DFT (PBEsol) predicts that Sc4PtNi2Al in R-3m, no. 166 (remark: without LO-TO splitting) has a maximum zone-center phonon frequency (no LO-TO splitting) of 326 cm-1.